First-principles data

## gaseous Mo(CO)(NH3), name: ammine(carbonyl)molybdenum
binary-encounter-Bethe (BEB) theory on G0W0 levels//ωB97X-D3(BJ) results
remark: not checked against measurements
total electron-impact ionization cross section at 8 eV: 1.31 Å²
total electron-impact ionization cross section at 10 eV: 2.97 Å²
total electron-impact ionization cross section at 12 eV: 4.34 Å²
total electron-impact ionization cross section at 15 eV: 6.24 Å²
total electron-impact ionization cross section at 20 eV: 9.06 Å²
total electron-impact ionization cross section at 30 eV: 12.6 Å²